## RuTi (space group Pm-3m), vacancy-mediated migration of niobium, occupying the Ru lattice site, associated with a missing Ru atom
optB86b-vdW on r2SCAN geometries results
remark: the same calculation in r2SCAN missed its lab check; a structure wasn't relaxed in its final electronic state; an upper bound
activation energy of diffusion at a fixed vacancy concentration: 4.09 eV

## RhAl (space group Pm-3m), vacancy-mediated migration of niobium, occupying the Rh lattice site, associated with a missing Rh atom
optB86b-vdW on r2SCAN geometries results
remark: the same calculation in r2SCAN missed its lab check; an upper bound
activation energy of diffusion at a fixed vacancy concentration: 3.29 eV

## TaB2 (space group P6/mmm), Ni migration by the vacancy mechanism, on Ta's site, paired with a vacancy of Ta
PBEsol on r2SCAN geometries results
remark: the same calculation in r2SCAN missed its lab check
activation energy of diffusion at a fixed vacancy concentration: 5.10 eV

## Mo3Al (space group Pm-3n), vacancy-mediated migration of sodium, occupying the Mo lattice site, associated with a missing Mo atom
PBEsol on r2SCAN geometries results
remark: the same calculation in r2SCAN missed its lab check; an upper bound
activation energy of diffusion at a fixed vacancy concentration: 2.51 eV

## AuAl2 (space group Fm-3m), vacancy-mediated migration of calcium, occupying the Al lattice site, associated with a missing Al atom
optB86b-vdW on r2SCAN geometries results
remark: the same calculation in r2SCAN missed its lab check; may not be converged with the cell's size
activation energy of diffusion at a fixed vacancy concentration: 0.45 eV

## HfC (space group Fm-3m), Ru migration by the vacancy mechanism, on Hf's site, paired with a vacancy of Hf
DFT-r2SCAN results
remark: this method missed its lab check; a lower path may be missing
activation energy of diffusion at a fixed vacancy concentration: 3.44 eV

## WSi2 (space group I4/mmm), vacancy-mediated migration of iridium, occupying the W lattice site, associated with a missing W atom
optB86b-vdW on r2SCAN geometries results
remark: the same calculation in r2SCAN missed its lab check; may not be converged with the cell's size; an upper bound
activation energy of diffusion at a fixed vacancy concentration: 5.99 eV

## WC (space group P-6m2), vacancy-mediated migration of vanadium, occupying the W lattice site, associated with a missing W atom
PBEsol on r2SCAN geometries results
remark: the same calculation in r2SCAN missed its lab check
activation energy of diffusion at a fixed vacancy concentration: 3.67 eV

## Ti3SiC2 (space group P6_3/mmc), vacancy-mediated migration of rhodium, occupying the Si lattice site, associated with a missing Si atom
PBEsol on r2SCAN geometries results
remark: the same calculation in r2SCAN missed its lab check; a lower path may be missing
activation energy of diffusion at a fixed vacancy concentration: 0.77 eV

## Ru2Al3 (space group I4/mmm), vacancy-mediated migration of calcium, occupying the Ru lattice site, associated with a missing Ru atom
PBEsol on r2SCAN geometries results
remark: the same calculation in r2SCAN missed its lab check
activation energy of diffusion at a fixed vacancy concentration: 2.36 eV

## VN (space group P-6m2), Ge migration by the vacancy mechanism, on V's site, paired with a vacancy of V
optB86b-vdW on r2SCAN geometries results
remark: the same calculation in r2SCAN missed its lab check; a structure wasn't relaxed in its final electronic state
activation energy of diffusion at a fixed vacancy concentration: 2.28 eV

## NiAl (space group Pm-3m), vacancy-mediated migration of antimony, occupying the Al lattice site, associated with a missing Al atom
optB86b-vdW on r2SCAN geometries results
remark: the same calculation in r2SCAN missed its lab check; an upper bound
activation energy of diffusion at a fixed vacancy concentration: 1.43 eV

## MoSi2 (space group I4/mmm), Co migration by the vacancy mechanism, on Mo's site, paired with a vacancy of Mo
PBEsol on r2SCAN geometries results
remark: the same calculation in r2SCAN missed its lab check; may not be converged with the cell's size; an upper bound; a lower path may be missing
activation energy of diffusion at a fixed vacancy concentration: 5.80 eV

## MoN (space group Pnma), vacancy-mediated migration of rhodium, substituting for Mo, with an Mo vacancy partner, cell setting b < c < a
optB86b-vdW on r2SCAN geometries results
remark: the same calculation in r2SCAN missed its lab check; the perfect host can distort, which makes this less sure
activation energy of diffusion at a fixed vacancy concentration: 2.57 eV

## NbN (space group P-6m2), vacancy-mediated migration of nickel, occupying the Nb lattice site, associated with a missing Nb atom
PBEsol on r2SCAN geometries results
remark: the same calculation in r2SCAN missed its lab check
activation energy of diffusion at a fixed vacancy concentration: 2.30 eV

## V2AlC (space group P63/mmc), Ag migration by the vacancy mechanism, on Al's site, paired with a vacancy of Al
DFT-r2SCAN results
remark: this method missed its lab check
activation energy of diffusion at a fixed vacancy concentration: 0.91 eV

## Mo3Si (space group Pm-3n), vacancy-mediated migration of copper, occupying the Mo lattice site, associated with a missing Mo atom
DFT-r2SCAN results
remark: this method missed its lab check; an upper bound
activation energy of diffusion at a fixed vacancy concentration: 1.74 eV

## ZrN (space group Fm-3m), vacancy-mediated migration of bismuth, occupying the N lattice site, associated with a missing N atom
optB86b-vdW on r2SCAN geometries results
remark: the same calculation in r2SCAN missed its lab check
activation energy of diffusion at a fixed vacancy concentration: 2.87 eV

## Ti2AlN (space group P63/mmc), Y migration by the vacancy mechanism, on Al's site, paired with a vacancy of Al
RPBE on r2SCAN geometries results
remark: the same calculation in r2SCAN missed its lab check; an upper bound
activation energy of diffusion at a fixed vacancy concentration: 0.36 eV

## Ni2Al3 (space group P-3m1), vacancy-mediated migration of potassium, occupying the Ni lattice site, associated with a missing Ni atom
DFT-r2SCAN results
remark: this method missed its lab check; an upper bound
activation energy of diffusion at a fixed vacancy concentration: 0.65 eV

## ScAl (space group Pm-3m), vacancy-mediated migration of platinum, occupying the Al lattice site, associated with a missing Al atom
optB86b-vdW on r2SCAN geometries results
remark: the same calculation in r2SCAN missed its lab check; the whole cell distorts, so it may depend on the cell's size; an upper bound
activation energy of diffusion at a fixed vacancy concentration: 2.24 eV

## Ta2C (space group P-3m1), vacancy-mediated migration of gallium, occupying the Ta lattice site, associated with a missing Ta atom
PBEsol on r2SCAN geometries results
remark: the same calculation in r2SCAN missed its lab check
activation energy of diffusion at a fixed vacancy concentration: 2.85 eV

## RhSi (space group Pnma), vacancy-mediated migration of nickel, Si-site species + V_Si pair, cell setting with b < a < c
optB86b-vdW on r2SCAN geometries results
remark: the same calculation in r2SCAN missed its lab check
activation energy of diffusion at a fixed vacancy concentration: 0.23 eV

## Nb2N (space group P-31m), vacancy-mediated migration of yttrium, occupying the Nb lattice site, associated with a missing Nb atom
DFT-r2SCAN results
remark: this method missed its lab check
activation energy of diffusion at a fixed vacancy concentration: 3.28 eV

## MoC (space group P-6m2), vacancy-mediated migration of yttrium, occupying the Mo lattice site, associated with a missing Mo atom
RPBE on r2SCAN geometries results
remark: the same calculation in r2SCAN missed its lab check
activation energy of diffusion at a fixed vacancy concentration: 2.21 eV

## CoSi2 (space group Fm-3m), Fe migration by the vacancy mechanism, on Co's site, paired with a vacancy of Co
RPBE on r2SCAN geometries results
remark: the same calculation in r2SCAN missed its lab check; an upper bound; a lower path may be missing
activation energy of diffusion at a fixed vacancy concentration: 2.01 eV

## PtAl2 (space group Fm-3m), Rh migration by the vacancy mechanism, on Al's site, paired with a vacancy of Al
optB86b-vdW on r2SCAN geometries results
remark: the same calculation in r2SCAN missed its lab check
activation energy of diffusion at a fixed vacancy concentration: 1.07 eV

## IrO2 (space group P4_2/mnm), vacancy-mediated migration of germanium, occupying the Ir lattice site, associated with a missing Ir atom
optB86b-vdW on r2SCAN geometries results
remark: the same calculation in r2SCAN missed its lab check
activation energy of diffusion at a fixed vacancy concentration: 4.55 eV

## HfN (space group Fm-3m), vacancy-mediated migration of rhodium, occupying the Hf lattice site, associated with a missing Hf atom
RPBE on r2SCAN geometries results
remark: the same calculation in r2SCAN missed its lab check
activation energy of diffusion at a fixed vacancy concentration: 2.61 eV

## OsAl (space group Pm-3m), vacancy-mediated migration of lithium, occupying the Al lattice site, associated with a missing Al atom
PBEsol on r2SCAN geometries results
remark: the same calculation in r2SCAN missed its lab check; a lower, disordered structure isn't counted; a lower path may be missing
activation energy of diffusion at a fixed vacancy concentration: 2.99 eV

## NiSi (space group Pnma), vacancy-mediated migration of platinum, from Pt_Si plus V_Si, ground-state pair has Pt moved to the Ni sublattice, lattice parameters b < a < c
optB86b-vdW on r2SCAN geometries results
remark: the same calculation in r2SCAN missed its lab check; may not be converged with the cell's size
activation energy of diffusion at a fixed vacancy concentration: 1.08 eV

## Ni3Si (space group Pm-3m), Ga migration by the vacancy mechanism, on Ni's site, paired with a vacancy of Ni
PBEsol on r2SCAN geometries results
remark: the same calculation in r2SCAN missed its lab check; an upper bound
activation energy of diffusion at a fixed vacancy concentration: 0.87 eV